{"formula": "Bi2Sn2Se5", "sg": "P-3m1, #164", "xc": "r²SCAN", "net magnetic moment [μB per atom]": 0.00}
{"formula": "Cu2MgGeO4", "sg": "P2/m, #10", "case": "temperature: 300", "xc": "Boltzmann equation in r²SCAN", "mean lattice thermal conductivity at 300 K by the Boltzmann equation in r2SCAN [W/(m K)]": 23.76, "lattice thermal conductivity in its worst direction at 300 K by the Boltzmann equation in r2SCAN [W/(m K)]": 13.75, "ratio of the best direction's lattice thermal conductivity to the worst's at 300 K by the Boltzmann equation in r2SCAN": 2.86, "mean width of the phonons, as a share of their frequency, at 300 K by the Boltzmann equation in r2SCAN [%]": 1.45, "share of the lattice thermal conductivity that is tunnelling between modes at 300 K by the Boltzmann equation in r2SCAN [%]": 1.18}
{"formula": "NaCuAl2Te4", "sg": "P21/m", "xc": "r²SCAN+rVV10", "volume [Å³ per atom]": 30.0}
{"formula": "MgIrH2", "sg": "P4/mmm, #123", "xc": "PBEsol", "formation energy [eV per atom]": -0.28}
{"formula": "Tl2Hg4AlCl9", "sg": "P1, #1", "xc": "HSEsol", "electronic permittivity": 3.47, "lowest optical vibration at Γ [cm⁻¹]": 10, "highest vibration at Γ, with the longitudinal shift [cm⁻¹]": 528}
{"formula": "C15b Laves phase CaMgNi4", "xc": "r²SCAN", "density [g/cm³]": 5.93, "energy above competing phases [meV/atom]": 7, "cohesive energy [eV/atom]": 3.87, "states at Fermi level [per eV per atom]": 0.71}
{"formula": "Ba2H3I", "sg": "P-3m1, #164", "xc": "r²SCAN", "calculated band gap [eV]": 2.75}
{"formula": "LaNdRhIrO6", "sg": "R3", "case": "(2-1-13) surface", "xc": "r²SCAN", "remark": "may be polar", "surface energy [J/m²]": 1.49}
{"formula": "BaCaZnTe3", "sg": "Pnma, #62", "xc": "evGW0", "calculated band gap [eV]": 2.93}
{"formula": "Hf2TeSe2S", "sg": "P2/m", "xc": "r²SCAN", "formation energy [eV per atom]": -1.48}
{"formula": "Nd5Bi3", "sg": "P63/mcm, #193", "case": "(10-12) facet", "xc": "r²SCAN+rVV10", "surface energy [J/m²]": 1.02}
{"formula": "CuAu3Ga2Al2Te8", "sg": "P-4, #81", "case": "temperature: 900, bands: hse06, doping: 19", "xc": "Boltzmann transport at a constant relaxation time (r²SCAN's bands fitted to HSE06's, with spin-orbit coupling)", "Seebeck coefficient with 10¹⁹ holes per cm³ at 900 K from the bands alone [μV/K]": 396, "conductivity mass with 10¹⁹ holes per cm³ at 900 K [mₑ]": 0.56, "complexity factor with 10¹⁹ holes per cm³ at 900 K": 1.5, "peak power factor with holes at 900 K for 10 fs [μW/(cm K²)]": 24.7, "peak power factor with holes at 900 K for 10 fs along the best axis [μW/(cm K²)]": 28.3, "ratio of the best axis's peak power factor with holes at 900 K to the worst axis's at that doping": 1.7}